Calculated properties

compound, symmetry, functional, calculated least direct gap [eV], calculated band gap with spin-orbit coupling [eV]
Cs2SiOS2, No. 2, HSE06, 4.53, 4.47